crystal; symmetry; theory; theoretical bandgap energy [eV]
MnRe3Al2; Amm2; DFT-r2SCAN; 0.0